r2SCAN+U shifted to the HSE06 gap predicts that Ag₅CoF₈ (I4̄) has a refractive index perpendicular to the c axis at 589 nm of 1.46 and a refractive index n in the crystallographic c direction at λ = 589 nm of 1.72.

DFT-r2SCAN predicts that AcCmN₂ (R3̄m) has a partial DOS of Ac 6d states at EF per eV and Ac atom of 0.015, a partial DOS of Ac 5f states at EF per eV and Ac atom of 0.014, a N_6d(EF) of curium in states/(eV·Cm atom) of 0.013, a N_5f(EF) of curium in states/(eV·Cm atom) of 0.030 and a partial DOS of N 2p states at EF per eV and N atom of 0.051.

DFT-r2SCAN gives La4Mg3Fe2 (P2/m) an unscreened plasma frequency of 2.21 eV, a square root of the mean-square Fermi velocity of 2.54 ×10⁵ m/s, an electrical resistivity times electron MFP of 27.3 ×10⁻¹⁶ Ω m², a minimum plasma energy ħω_p of 1.92 eV, an ωp,max of 2.42 eV and a resistivity–mean free path product along the best axis of 22.9 ×10⁻¹⁶ Ω m².

DFT-r2SCAN predicts that Ba2Ag7In12 (P-6) has a 5p orbital population per Ba atom (occupied states) of 6.0, a centroid of the occupied Ba 5p PDOS (EF = 0) of -13.97 eV, a 4d orbital population per Ag atom (occupied states) of 9.8, a centroid of the occupied Ag 4d PDOS (EF = 0) of -5.29 eV, a 5s orbital population per In atom (occupied states) of 1.3 and a centroid of the occupied In 5s PDOS (EF = 0) of -5.30 eV.

r2SCAN+U shifted to the HSE06 gap predicts that LiMn₃(HSeO₃)₆(SeO₃)₂ (R3̄) has a n∞ of 1.83, an electronic contribution to the dielectric constant of 3.37, a refractive index at 589 nm of 1.88, a long-wavelength birefringence of 0.006, a birefringence at 589 nm of 0.004 and an Abbe no. of 25.

DFT-r2SCAN gives CuInHfS₃ (Cmcm) a 3d orbital population per Cu atom (occupied states) of 9.6, a mean energy of the filled copper 3d states measured from the valence band edge of -2.53 eV, a 5s orbital population per In atom (occupied states) of 1.8, a mean energy of the filled indium 5s states measured from the valence band edge of -3.20 eV, a 5p orbital population per In atom (occupied states) of 0.9 and a 5d orbital population per Hf atom (occupied states) of 2.7.

DFT-r2SCAN gives AgTeF₅ (C2/c) an average volume per atom of 17.9 A^3/atom.

DFT-HSE06 predicts that Bi₃O₂(AsO₄)₂ (P1̄) has a calculated band gap of 0.96 eV.

r2SCAN+U predicts that SrFeIrO5 (P-1) has a total magnetic moment per atom of 0.00 Bohr magnetons per atom.

DFT-r2SCAN gives Am₂O₂(CO₃) (Cmcm) a 2p orbital population per O atom (occupied states) of 4.7 and a mean energy of the filled oxygen 2p states measured from the valence band edge of -4.73 eV.

DFT-r2SCAN predicts that KAl₉O₁₄ (P2₁/c) has an average net Bader charge per K atom of 0.86 e, an average net Bader charge per Al atom of 2.58 e and an average net Bader charge per O atom of -1.72 e.

DFT-r2SCAN gives SrZrV₂O₈ (C2/m) a 46 component of the elastic stiffness tensor in Voigt notation of -7.1 GPa.

DFT-r2SCAN gives BiTiSbO6 (P-31c) an average net Bader charge per Bi atom of 2.12 e, an average net Bader charge per Ti atom of 2.35 e, an average net Bader charge per Sb atom of 3.07 e and an average net Bader charge per O atom of -1.26 e.

DFT-HSE06 predicts that Tl₄WF₇ (C2/m) has a calculated band gap of 1.81 eV.

r2SCAN+rVV10 gives C₂₆H₄₂N₄ (P1̄) a Bader volume averaged over C sites of 8.5 Å3, a Bader volume averaged over H sites of 6.7 Å3 and a Bader volume averaged over N sites of 9.6 Å3.

DFT-r2SCAN gives Y2NiS (Cmcm) a bare intraband plasma frequency ħω_p of 3.06 eV, a minimum unscreened ħω_p over polarizations of 1.46 eV, a lowest plasmon excitation energy of 12.94 eV, a plasmonic figure of merit −ε′/ε″ at 633 nm of 0.46, a percentage of solar radiation absorbed by an opaque slab of 44 % and a luminous transmittance of a 10 nm thick film of 41 %.

DFT-r2SCAN gives Na₄Pa₃NpN₈ (R3̄m) an effective density of states at the valence band edge at room temperature of 1.1e+20 cm^-3, a spacing between the uppermost valence band and the next one of like spin of 0.27 eV and an energy offset to the valence-band maximum of the other spin channel of 0.81 eV.

r2SCAN+rVV10 gives BaAlPbH (P3m1) a 6p orbital population per Pb atom (occupied states) of 3.5, a mean energy of the filled lead 6p states measured from the valence band edge of -1.70 eV, a 1s orbital population per H atom (occupied states) of 1.3 and a mean energy of the filled hydrogen 1s states measured from the valence band edge of -4.85 eV.

DFT-HSE06 gives BaTi₂F₁₁ (Ima2) a calculated band gap of 3.13 eV.

DFT-r2SCAN predicts that NbV₄Sn (F4̄3m) has an interband contribution to ε2 at 3 eV of 18 and an interband contribution to ε2 at 5 eV of 11.

DFT-r2SCAN gives Y2Ag3Au (P4mm) a DOS at the Fermi level (SOC included) of 0.36 per eV per atom.

r2SCAN+rVV10 gives YTe (P63/mmc) an average net Bader charge per Y atom of 1.61 e and an average net Bader charge per Te atom of -1.61 e.

r2SCAN+rVV10 gives C₁₃H₅Cl₄N₂S (P1̄) a 11 component of the elastic stiffness tensor in Voigt notation of 22.5 GPa, a 12 component of the elastic stiffness tensor in Voigt notation of 1.3 GPa, a 13 component of the elastic stiffness tensor in Voigt notation of 2.9 GPa, a 22 component of the elastic stiffness tensor in Voigt notation of 29.9 GPa, a 23 component of the elastic stiffness tensor in Voigt notation of 8.0 GPa and a 33 component of the elastic stiffness tensor in Voigt notation of 51.6 GPa.

r2SCAN+SOC predicts that La₂(HPO₃)₃·H₂O (C2/c) has a r2SCAN+SOC band gap of 5.42 eV.